Relaxed structures from a DFT study of interstitial O near the interface of amorphous HfO2 on amorphous In3GaZn2O8

They can include metastable forms and reference structures, such as a clean host or a free molecule. Learned potentials proposed many of the starting structures, and made any amorphous part.

A periodic cell (Ga10Hf40In30O161Zn20), relaxed in r2SCAN:
261
Lattice="11 0 0 0 11 0 0 0 26.6804" pbc="T T T"
O 4.354 5.739 0.322
In 1.73 9.255 0.258
O 5.083 0.008 0.5
Ga 0.844 4.082 0.735
O 3.477 8.26 0.716
O 10.512 5.391 0.888
In 9.634 1.83 0.957
Zn 5.086 1.871 1.08
O 0.409 7.787 1.126
O 7.006 5.297 1.424
Zn 6.913 7.391 1.423
O 7.418 9.662 1.474
O 8.86 7.339 1.587
In 9.613 9.396 1.788
O 0.591 2.616 1.91
In 4.88 9.508 1.949
O 0.703 10.224 1.89
In 1.893 0.963 1.97
O 1.952 5.055 1.966
In 3.658 6.506 2.102
Zn 7.229 0.414 2.299
In 8.888 5.247 2.318
O 3.584 2.166 2.41
Ga 0.74 6.45 2.397
O 9.237 0.406 2.489
O 6.437 2.27 2.515
Zn 5.929 4.111 2.454
O 5.38 7.604 2.739
O 9.148 3.19 2.758
O 3.142 10.419 2.896
Zn 3.035 3.8 3.289
O 2.114 7.338 3.298
O 4.609 5.022 3.463
O 5.794 10.705 3.548
O 10.517 5.874 3.637
In 1.543 9.257 3.678
Zn 4.251 0.853 3.823
O 10.265 9.089 3.87
Zn 7.763 2.44 3.978
In 10.998 3.398 3.987
O 7.904 5.615 4.231
O 0.693 1.29 4.261
In 9.964 0.117 4.531
In 5.79 6.581 4.636
In 9.259 7.366 4.624
O 7.301 8.113 4.734
O 1.867 3.961 4.782
O 8.025 0.698 4.961
In 6.684 9.934 5.32
O 3.525 1.364 5.481
O 9.784 3.638 5.643
O 7.046 3.113 5.684
O 3.856 6.923 5.655
O 1.988 9.461 5.69
Ga 8.094 4.664 5.858
In 1.564 1.146 6.214
In 2.623 5.276 6.209
O 10.638 7.602 6.329
O 6.341 5.557 6.368
O 4.807 9.715 6.356
Ga 3.402 8.497 6.478
O 10.709 10.996 6.52
O 9.319 8.327 6.709
Ga 4.277 0.42 6.889
Zn 5.51 3.601 6.877
In 7.619 1.439 6.967
Zn 0.567 9.208 7.029
O 7.446 10.367 7.225
O 5.565 1.589 7.431
O 8.868 5.356 7.41
O 3.858 4.28 7.498
O 1.077 5.446 7.528
In 10.581 3.971 7.667
O 2.756 0.303 7.896
O 0.846 2.234 7.912
Ga 9.037 7.057 8.025
O 9.07 2.33 8.093
Zn 6.25 6.083 8.18
O 2.756 8.133 8.18
In 10.305 0.567 8.546
O 6.325 4.1 8.811
O 7.435 7.542 8.829
O 0.515 9.786 8.894
Zn 1.454 6.713 8.965
In 7.012 9.692 9.119
Zn 2.12 1.925 9.348
O 10.39 7.04 9.267
Zn 5.401 1.309 9.433
In 2.666 9.799 9.524
In 4.28 4.457 9.568
O 4.958 10.372 9.614
O 7.271 1.189 9.715
O 9.048 10.023 9.734
In 7.998 3.357 9.762
O 10.023 4.253 9.797
O 5.211 6.427 9.849
O 3.97 2.44 9.888
O 2.615 5.635 10.245
Ga 10.511 8.8 10.254
O 10.422 1.203 10.506
O 2.314 0.453 10.742
O 1.335 8 10.704
Ga 9.786 5.911 10.789
In 6.973 7.06 11.019
O 1.638 2.952 11.192
O 7.987 5.263 11.18
In 3.711 7.179 11.152
O 6.646 9.101 11.202
In 8.53 0.56 11.256
O 9.159 7.659 11.33
In 10.59 3.032 11.583
O 3.532 9.155 11.609
Ga 5.142 10.123 11.592
Zn 0.756 0.389 11.836
O 8.481 2.691 11.771
In 3.548 1.916 11.936
O 4.041 4.071 12.099
In 2.01 4.777 12.118
O 10.801 9.692 12.07
O 5.425 0.893 12.241
O 10.853 5.237 12.184
O 5.375 6.763 12.559
In 1.332 8.354 12.789
Zn 8.042 4.214 12.91
O 10.807 1.506 13.148
In 9.119 8.794 13.096
O 8.084 10.71 13.062
O 2.572 6.592 13.188
Ga 4.972 5.096 13.272
O 2.598 0.994 13.575
O 5.203 9.856 13.685
O 6.389 4.095 13.807
O 10.701 7.51 13.877
O 1.213 3.928 13.969
Zn 5.865 8.047 13.999
O 7.716 7.694 14.069
Hf 6.352 0.431 14.228
Zn 3.372 10.37 14.339
O 9.19 4.598 14.419
Hf 10.966 5.596 14.385
Zn 9.76 0.712 14.663
Hf 1.166 2.027 14.694
O 2.234 8.772 14.677
O 4.303 5.299 15.007
O 5.192 1.937 15.101
O 8.065 0.457 15.41
Hf 3.133 6.997 15.355
O 0.466 10.94 15.378
Zn 8.283 6.716 15.571
O 10.414 2.421 15.665
O 4.892 7.98 15.683
Hf 5.807 3.906 15.782
O 1.481 5.922 15.836
O 2.449 2.376 16.229
O 5.842 10.767 16.18
O 9.995 5.962 16.262
O 3.104 10.723 16.291
O 7.472 2.821 16.393
Hf 9.251 3.868 16.434
O 6.933 5.467 16.386
Hf 1.353 9.744 16.67
Hf 4.33 1.207 16.852
O 7.643 7.956 17.048
Hf 5.813 8.945 17.207
Hf 7.788 0.934 17.332
O 2.504 7.835 17.291
O 4.634 3.42 17.351
O 10.8 8.299 17.376
O 0.141 4.119 17.59
Hf 0.646 6.427 17.662
O 9.481 10.697 17.665
Hf 2.026 3.326 17.912
O 8.625 4.662 18.218
O 5.939 1.286 18.317
O 9.241 2.094 18.252
Hf 9.042 8.82 18.337
Hf 7.075 6.032 18.352
O 5.307 7.4 18.434
O 4.489 9.916 18.527
O 7.226 10.04 18.526
O 1.288 10.679 18.474
O 3.358 1.883 18.677
O 2.188 5.195 18.719
O 0.894 2.147 19.125
Hf 10.486 0.575 19.233
O 5.976 4.826 19.345
Hf 5.235 3.008 19.442
Hf 10.054 3.69 19.433
Hf 3.595 8.159 19.36
O 10.68 5.881 19.505
O 8.346 7.202 19.492
O 1.482 7.728 19.739
O 10.011 9.495 20.001
Hf 5.906 10.713 20.042
Hf 2.501 0.677 20.092
O 6.828 2.449 20.502
Hf 1.529 5.788 20.642
O 4.52 1.051 20.728
O 9.825 1.953 20.709
O 8.719 4.512 20.734
O 3.624 6.596 20.656
O 2.721 9.712 20.732
O 5.094 9.053 20.915
O 0.638 0.191 21.008
O 0.49 4.002 21.039
O 4.277 3.7 21.132
Hf 9.298 6.358 21.142
Hf 0.704 9.081 21.194
O 7.341 10.678 21.389
O 2.3 1.931 21.716
O 0.105 6.988 21.884
Hf 7.495 3.488 21.992
Hf 0.317 2.152 22.083
O 8.034 7.624 22.092
Hf 4.402 5.502 22.209
O 6.416 5.209 22.378
O 2.264 5.642 22.535
Hf 4.153 2.158 22.646
Hf 3.912 9.138 22.588
Hf 8.211 9.538 22.666
O 1.967 8.57 22.822
O 10.226 9.405 22.798
O 4.197 0.038 23.109
O 8.862 5.376 23.086
O 6.194 2.367 23.251
O 8.907 2.617 23.275
O 4.807 7.37 23.272
O 4.043 4.062 23.618
O 0.607 0.677 23.724
O 0.445 3.257 23.813
Hf 7.264 6.596 23.802
Hf 1.358 6.872 23.826
O 7.274 8.659 24.264
O 8.623 10.928 24.252
Hf 9.735 4.209 24.54
O 3.221 1.844 24.552
Hf 7.532 1.713 24.678
Hf 10.512 10.252 24.693
O 6.141 0.197 24.911
O 10.935 5.914 24.899
O 3.753 9.203 24.854
O 5.764 5.793 24.994
O 2.809 6.306 25.051
O 0.588 8.506 25.24
Hf 4.134 0.125 25.253
Hf 1.181 1.895 25.267
O 8.054 3.519 25.489
O 8.406 6.282 25.495
Hf 3.873 4.312 25.591
Hf 4.493 7.383 25.589
Hf 7.282 9.902 26.077
O 10.853 0.567 26.203
O 10.607 3.119 26.194
O 9.291 9.156 26.219
O 5.306 3.14 26.344
O 2.18 3.509 26.277
Zn 6.766 4.691 26.3
Hf 10.037 7.117 26.351
O 2.394 0.317 26.5
O 7.939 0.968 26.636
O 6.048 8.292 26.558

A periodic cell (Ga10Hf40In30O161Zn20), relaxed in r2SCAN:
261
Lattice="11 0 0 0 11 0 0 0 26.6804" pbc="T T T"
O 4.338 5.727 0.308
In 1.708 9.265 0.278
O 5.036 0.007 0.528
Ga 0.817 4.074 0.711
O 3.449 8.252 0.713
O 10.447 5.391 0.781
In 9.62 1.811 0.954
Zn 5.018 1.882 1.09
O 0.321 7.779 1.139
O 6.973 5.319 1.378
Zn 6.893 7.422 1.496
O 7.423 9.65 1.461
In 9.624 9.401 1.783
O 0.545 2.639 1.901
O 1.929 5.043 1.93
O 0.702 10.207 1.899
In 4.809 9.511 1.975
In 1.811 0.969 2.118
In 3.64 6.493 2.085
O 8.779 7.375 2.064
In 8.848 5.157 2.241
Zn 7.207 0.417 2.263
O 3.527 2.157 2.426
Ga 0.715 6.423 2.38
O 9.22 0.397 2.479
O 6.369 2.274 2.526
Zn 5.939 4.142 2.482
O 9.088 3.131 2.742
O 5.332 7.616 2.776
O 3.097 10.399 2.983
Zn 2.999 3.796 3.32
O 2.077 7.314 3.27
O 4.562 5.017 3.454
O 10.52 5.66 3.53
O 5.788 10.696 3.535
In 1.498 9.21 3.743
Zn 4.263 0.863 3.822
O 10.266 9.146 3.897
Zn 7.699 2.429 3.987
In 10.947 3.479 3.975
O 0.69 1.321 4.217
O 7.787 5.515 4.16
In 9.075 7.355 4.282
In 9.949 0.157 4.527
In 5.716 6.556 4.673
O 1.851 3.884 4.851
O 7.221 8.059 4.931
O 7.999 0.689 4.957
In 6.639 9.939 5.337
O 3.514 1.385 5.465
O 7.055 3.104 5.705
O 9.776 3.701 5.67
O 3.809 6.9 5.692
O 1.869 9.264 5.776
Ga 8.076 4.691 5.855
O 10.293 7.122 5.943
In 1.551 1.37 6.198
In 2.584 5.262 6.251
O 4.736 9.725 6.338
O 6.294 5.511 6.372
O 10.72 0.155 6.515
Ga 3.369 8.462 6.551
O 9.762 8.307 6.731
Ga 4.232 0.431 6.886
Zn 5.494 3.591 6.877
In 7.624 1.441 6.979
Zn 0.43 9.324 7.03
O 7.459 10.367 7.216
O 5.554 1.571 7.416
O 3.815 4.218 7.507
O 8.736 5.333 7.514
O 1.058 5.501 7.575
In 10.543 4.041 7.69
O 2.703 0.365 7.875
O 0.85 2.339 7.943
Ga 9.101 7.074 7.958
O 9.068 2.355 8.104
Zn 6.371 6.059 8.184
O 2.852 8.127 8.297
In 10.341 0.643 8.569
O 6.316 4.079 8.819
O 7.5 7.587 8.77
O 0.526 9.833 8.914
Zn 1.466 6.757 9.009
In 7.024 9.715 9.111
O 10.395 7.049 9.273
Zn 5.405 1.338 9.42
Zn 2.131 1.989 9.366
In 2.669 9.863 9.512
In 4.3 4.482 9.557
O 4.947 10.404 9.607
O 7.274 1.193 9.706
O 9.063 10.051 9.732
In 8.007 3.381 9.765
O 10.037 4.268 9.82
O 5.269 6.439 9.828
O 3.985 2.468 9.905
O 2.655 5.669 10.258
Ga 10.514 8.825 10.262
O 10.435 1.233 10.532
O 2.321 0.495 10.75
O 1.305 8.006 10.723
Ga 9.802 5.937 10.788
In 7.005 7.088 11.001
In 3.763 7.228 11.092
O 1.649 2.99 11.206
O 8.002 5.285 11.177
O 6.631 9.117 11.175
In 8.535 0.58 11.252
O 9.165 7.687 11.338
In 10.601 3.061 11.604
O 3.524 9.179 11.609
Ga 5.137 10.152 11.578
O 8.485 2.708 11.773
Zn 0.769 0.409 11.851
In 3.563 1.947 11.947
O 4.051 4.09 12.115
In 2.031 4.817 12.124
O 10.813 9.718 12.091
O 5.434 0.911 12.243
O 10.867 5.269 12.193
O 5.386 6.788 12.542
In 1.349 8.367 12.794
Zn 8.056 4.239 12.905
O 8.073 10.716 13.045
In 9.138 8.816 13.111
O 10.816 1.53 13.16
O 2.581 6.611 13.218
Ga 4.988 5.127 13.267
O 2.607 1.011 13.579
O 5.205 9.87 13.678
O 6.404 4.121 13.801
O 10.714 7.532 13.894
O 1.225 3.95 13.973
Zn 5.873 8.065 13.985
O 7.725 7.717 14.073
Hf 6.367 0.435 14.217
Zn 3.381 10.385 14.341
O 9.201 4.619 14.419
Hf 10.98 5.615 14.39
Zn 9.779 0.733 14.676
Hf 1.181 2.051 14.694
O 2.241 8.789 14.694
O 4.324 5.311 15.01
O 5.207 1.945 15.091
O 8.084 0.447 15.402
Hf 3.146 7.001 15.351
O 0.483 10.961 15.384
Zn 8.292 6.72 15.562
O 10.427 2.438 15.672
O 4.905 7.991 15.674
Hf 5.824 3.909 15.77
O 1.494 5.933 15.848
O 2.468 2.393 16.228
O 5.861 10.774 16.179
O 10.004 5.969 16.273
O 3.12 10.737 16.296
O 7.488 2.815 16.382
Hf 9.257 3.88 16.434
O 6.962 5.459 16.386
Hf 1.367 9.75 16.657
Hf 4.351 1.218 16.845
O 7.653 7.952 17.048
Hf 5.826 8.948 17.201
Hf 7.8 0.929 17.323
O 4.666 3.421 17.349
O 2.529 7.841 17.304
O 10.816 8.303 17.371
O 0.146 4.118 17.597
Hf 0.654 6.432 17.666
O 9.496 10.691 17.657
Hf 2.029 3.322 17.914
O 8.629 4.65 18.229
O 5.954 1.284 18.314
O 9.248 2.082 18.257
Hf 9.054 8.816 18.328
Hf 7.084 6.031 18.352
O 5.319 7.396 18.424
O 4.506 9.909 18.53
O 7.242 10.038 18.521
O 1.304 10.671 18.473
O 3.373 1.886 18.674
O 2.201 5.191 18.714
O 0.903 2.135 19.121
Hf 10.497 0.565 19.229
Hf 3.595 8.149 19.331
Hf 5.25 3.006 19.435
Hf 10.06 3.676 19.434
O 5.987 4.83 19.359
O 10.686 5.869 19.507
O 8.361 7.194 19.492
O 1.479 7.715 19.725
O 10.022 9.489 19.995
Hf 5.926 10.711 20.04
Hf 2.521 0.661 20.076
O 6.839 2.443 20.503
Hf 1.538 5.773 20.626
O 3.631 6.597 20.643
O 4.534 1.039 20.724
O 9.841 1.937 20.711
O 2.74 9.692 20.716
O 8.739 4.497 20.752
O 5.128 9.057 20.924
O 0.657 0.175 21.003
O 0.509 3.985 21.033
O 4.283 3.686 21.122
Hf 9.306 6.347 21.141
Hf 0.714 9.071 21.178
O 7.368 10.682 21.384
O 2.316 1.912 21.707
O 0.118 6.978 21.877
Hf 7.5 3.474 21.998
Hf 0.34 2.131 22.074
O 8.04 7.609 22.095
Hf 4.419 5.49 22.183
O 6.426 5.195 22.374
O 2.284 5.62 22.515
Hf 4.16 2.144 22.643
Hf 3.933 9.131 22.576
Hf 8.209 9.525 22.662
O 1.979 8.571 22.809
O 10.224 9.39 22.793
O 4.202 0.03 23.111
O 8.858 5.359 23.106
O 6.199 2.348 23.255
O 8.908 2.591 23.282
O 4.806 7.352 23.264
O 4.054 4.054 23.605
O 0.61 0.648 23.729
O 0.457 3.223 23.805
Hf 7.268 6.586 23.805
Hf 1.396 6.865 23.781
O 7.253 8.649 24.256
O 8.618 10.902 24.267
Hf 9.748 4.156 24.517
O 3.223 1.838 24.55
Hf 7.523 1.693 24.69
Hf 10.509 10.233 24.686
O 10.949 5.899 24.815
O 3.771 9.186 24.846
O 6.135 0.179 24.936
O 5.772 5.785 24.988
O 2.814 6.288 25.039
O 0.597 8.476 25.234
Hf 4.123 0.111 25.26
Hf 1.191 1.85 25.285
O 8.052 3.512 25.485
O 8.414 6.344 25.516
Hf 3.848 4.3 25.573
Hf 4.499 7.37 25.584
Hf 7.281 9.866 26.077
O 10.833 0.528 26.208
O 10.6 3.082 26.177
Hf 10.114 7.086 26.239
O 9.288 9.096 26.237
O 5.281 3.124 26.334
O 2.155 3.505 26.255
Zn 6.725 4.649 26.285
O 2.372 0.297 26.474
O 7.922 0.954 26.645
O 6.048 8.262 26.578

A periodic cell (Ga10Hf40In30O161Zn20, charge +1, net moment 1 μB), relaxed in r2SCAN:
261
Lattice="11 0 0 0 11 0 0 0 26.6804" pbc="T T T"
In 1.747 9.236 0.235
O 4.373 5.748 0.321
O 5.071 10.986 0.509
Ga 0.835 4.067 0.732
O 3.499 8.264 0.727
O 10.508 5.378 0.923
In 9.632 1.821 0.954
Zn 5.047 1.836 1.074
O 0.45 7.753 1.096
O 7.014 5.333 1.442
Zn 6.939 7.442 1.488
O 7.424 9.642 1.479
O 8.898 7.342 1.592
In 9.639 9.387 1.799
In 1.873 0.941 1.944
O 0.569 2.602 1.913
O 0.715 10.199 1.856
O 1.966 5.027 1.958
In 4.868 9.499 1.968
In 3.664 6.508 2.082
Zn 7.22 0.41 2.257
Zn 5.878 4.086 2.307
O 3.549 2.15 2.404
In 8.877 5.272 2.364
Ga 0.762 6.427 2.368
O 9.232 0.391 2.495
O 6.41 2.257 2.503
O 9.118 3.205 2.785
O 5.386 7.602 2.805
O 3.131 10.416 2.925
Zn 2.991 3.783 3.281
O 2.13 7.315 3.287
O 4.592 4.973 3.421
O 5.767 10.729 3.541
O 10.577 5.841 3.655
In 1.576 9.239 3.695
Zn 4.216 0.873 3.828
O 10.398 9.084 3.883
Zn 7.711 2.426 3.961
In 10.969 3.371 3.984
O 0.644 1.28 4.272
O 7.932 5.732 4.306
O 7.73 8.502 4.329
In 9.925 0.084 4.535
In 5.632 6.456 4.652
In 9.455 7.326 4.68
O 1.844 3.905 4.804
O 8.007 0.732 4.972
In 6.571 10.039 5.344
O 3.474 1.379 5.483
O 6.918 7.939 5.487
O 7.052 3.112 5.696
O 9.789 3.7 5.663
O 3.778 6.882 5.711
O 1.849 9.282 5.765
Ga 8.098 4.669 5.851
In 1.506 1.225 6.219
In 2.564 5.237 6.228
O 6.216 5.412 6.384
O 4.692 9.754 6.359
O 10.649 0.057 6.54
Ga 3.344 8.467 6.545
O 9.913 7.96 6.574
Ga 4.207 0.454 6.911
Zn 5.488 3.58 6.873
In 7.639 1.452 6.991
Zn 0.34 9.203 6.995
O 7.431 10.39 7.214
O 5.545 1.613 7.401
O 3.808 4.204 7.507
O 8.759 5.351 7.46
O 0.991 5.546 7.49
In 10.545 4.003 7.696
O 2.687 0.351 7.908
O 0.835 2.298 7.929
Ga 9.117 7.089 7.946
O 9.077 2.352 8.114
Zn 6.374 6.056 8.182
O 2.836 8.105 8.289
In 10.321 0.596 8.581
O 6.316 4.083 8.811
O 7.505 7.572 8.751
O 0.495 9.776 8.881
Zn 1.449 6.746 8.988
In 7.005 9.688 9.096
O 10.389 7.037 9.285
Zn 5.405 1.328 9.431
Zn 2.118 1.954 9.355
In 2.635 9.822 9.518
In 4.304 4.472 9.581
O 4.954 10.402 9.588
O 7.273 1.217 9.696
O 9.041 10.044 9.728
In 7.997 3.377 9.776
O 10.027 4.264 9.81
O 5.262 6.433 9.826
O 3.972 2.454 9.888
O 2.63 5.652 10.231
Ga 10.5 8.812 10.265
O 10.428 1.211 10.543
O 2.298 0.472 10.741
O 1.308 8.006 10.72
Ga 9.789 5.93 10.791
In 6.991 7.079 11.018
In 3.739 7.208 11.096
O 1.637 2.969 11.201
O 7.991 5.275 11.178
O 6.631 9.113 11.167
In 8.512 0.572 11.252
O 9.152 7.682 11.337
In 10.589 3.054 11.603
O 3.527 9.17 11.583
Ga 5.133 10.142 11.571
O 8.479 2.7 11.776
Zn 0.767 0.406 11.87
In 3.555 1.936 11.934
O 4.048 4.091 12.085
In 2.018 4.801 12.116
O 10.805 9.712 12.089
O 5.424 0.906 12.227
O 10.856 5.252 12.186
O 5.374 6.782 12.539
In 1.331 8.349 12.795
Zn 8.039 4.226 12.913
In 9.127 8.806 13.114
O 8.074 10.714 13.054
O 10.786 1.519 13.168
O 2.576 6.597 13.193
Ga 4.973 5.12 13.264
O 2.578 0.987 13.549
O 5.197 9.868 13.668
O 6.383 4.106 13.797
O 10.697 7.51 13.885
O 1.211 3.921 13.961
Zn 5.859 8.059 13.988
O 7.71 7.697 14.057
Hf 6.349 0.435 14.227
Zn 3.373 10.369 14.338
O 9.2 4.581 14.416
Hf 10.969 5.594 14.392
Zn 9.753 0.707 14.668
Hf 1.186 2.021 14.697
O 2.229 8.779 14.677
O 4.309 5.308 15.004
O 5.182 1.94 15.089
O 8.064 0.434 15.411
Hf 3.13 7.001 15.352
O 0.47 10.962 15.381
O 10.395 2.425 15.649
Zn 8.282 6.735 15.568
O 4.889 7.99 15.672
Hf 5.804 3.906 15.773
O 1.48 5.921 15.838
O 2.446 2.385 16.227
O 5.837 10.771 16.173
O 9.986 5.965 16.263
O 3.101 10.735 16.282
O 7.465 2.807 16.381
Hf 9.224 3.886 16.447
O 6.965 5.446 16.38
Hf 1.355 9.745 16.673
Hf 4.335 1.209 16.854
O 7.638 7.956 17.044
Hf 5.809 8.948 17.203
Hf 7.788 0.929 17.332
O 4.638 3.417 17.345
O 2.499 7.843 17.284
O 10.799 8.304 17.372
O 0.137 4.107 17.575
Hf 0.651 6.437 17.666
O 9.483 10.697 17.665
Hf 2.027 3.329 17.917
O 9.251 2.098 18.231
O 8.622 4.66 18.23
O 5.941 1.283 18.315
Hf 7.068 6.039 18.348
Hf 9.04 8.82 18.336
O 5.305 7.395 18.423
O 4.489 9.914 18.521
O 7.225 10.039 18.52
O 1.292 10.679 18.471
O 3.36 1.883 18.676
O 2.186 5.196 18.715
O 0.896 2.147 19.124
Hf 10.491 0.571 19.232
O 5.979 4.822 19.34
Hf 5.237 3.004 19.442
Hf 10.063 3.686 19.434
Hf 3.598 8.157 19.365
O 10.683 5.873 19.498
O 8.346 7.196 19.487
O 1.484 7.723 19.732
O 10.015 9.49 19.997
Hf 5.907 10.708 20.042
Hf 2.506 0.675 20.094
O 6.831 2.441 20.498
Hf 1.533 5.785 20.646
O 4.523 1.045 20.728
O 9.826 1.949 20.701
O 8.728 4.502 20.738
O 3.625 6.59 20.658
O 2.722 9.707 20.731
O 5.092 9.044 20.905
O 0.64 0.188 21.005
O 0.497 3.996 21.036
O 4.285 3.694 21.135
Hf 9.301 6.352 21.137
Hf 0.706 9.076 21.194
O 7.34 10.667 21.39
O 2.304 1.926 21.72
O 0.109 6.98 21.879
Hf 7.501 3.476 21.991
Hf 0.319 2.147 22.081
O 8.036 7.617 22.088
Hf 4.409 5.495 22.211
O 6.424 5.199 22.375
O 2.271 5.631 22.539
Hf 4.16 2.152 22.649
Hf 3.914 9.128 22.584
Hf 8.214 9.529 22.666
O 1.972 8.555 22.817
O 10.229 9.402 22.794
O 4.201 0.027 23.11
O 8.874 5.373 23.083
O 6.202 2.354 23.256
O 8.914 2.608 23.275
O 4.816 7.366 23.269
O 4.057 4.055 23.626
O 0.617 0.669 23.72
O 0.448 3.251 23.811
Hf 7.275 6.583 23.793
Hf 1.368 6.86 23.832
O 7.283 8.643 24.269
O 8.626 10.915 24.258
Hf 9.735 4.204 24.541
O 3.239 1.842 24.56
Hf 7.542 1.7 24.678
Hf 10.52 10.247 24.689
O 6.146 0.188 24.926
O 10.948 5.9 24.912
O 3.75 9.19 24.856
O 5.774 5.788 24.988
O 2.822 6.301 25.06
Hf 4.138 0.112 25.248
O 0.593 8.499 25.227
Hf 1.187 1.893 25.259
O 8.054 3.502 25.493
O 8.415 6.246 25.497
Hf 3.877 4.313 25.598
Hf 4.517 7.38 25.584
Hf 7.293 9.88 26.077
O 10.853 0.571 26.196
O 10.607 3.117 26.194
O 9.303 9.143 26.223
O 2.181 3.504 26.277
Zn 6.817 4.736 26.298
O 5.306 3.188 26.428
Hf 10.043 7.107 26.355
O 2.397 0.309 26.49
O 6.064 8.275 26.572
O 7.937 0.953 26.652
